Simulation summary

| compound | system | method | QB(Cd) [e] | Hirshfeld spin population of Cd, N↑ − N↓ [μB] | net spin magnetization [μB] | shortest Cd-O distance [angstrom] |
|---|---|---|---|---|---|---|
| one Cd atom on free-standing monolayer 1H-MoSe2 with O in place of one Se of the upper face | where it lands from above | r²SCAN+rVV10 | 0.22 | 0.00 | 0.0 | 2.53 |